| Crystal | Method | Oxygen coverage [ML] |
|---|---|---|
| O adlayer formed by exposing a monolayer of Rh on Ru(0001) to 100 langmuir of O2 at 300 K | kinetic Monte Carlo on BEEF-vdW (VASP) | 0.35 |